First-principles data

We ran DFT-r2SCAN on calcium pyroniobate (Ca2Nb2O7) [P2_1] and found that its a-axis lattice thermal conductivity at room temperature (r2SCAN, phonon BTE) is 3.11 W m-1 K-1, its b-axis lattice thermal conductivity at room temperature from the Boltzmann transport equation with r2SCAN is 2.38 W m-1 K-1, its lattice contribution to the c-axis thermal conductivity at room temperature from Boltzmann transport theory at the r2SCAN level is 1.68 W m-1 K-1, its r2SCAN BTE mean free path Λ50 at 50% thermal conductivity accumulation at room temperature is 20.8 nm, its κL (avg., isotopically pure, 300 K, r2SCAN-BTE) is 2.38 W m-1 K-1 and its four-phonon (4ph) share of scattering among the phonons responsible for heat transport at room temperature from the Peierls–Boltzmann equation in r2SCAN is 6.8 %.
When MgSi(BO3)F3 [R3] is calculated with BSE on r²SCAN, the B K-edge linear dichroism is 30.60 Mb.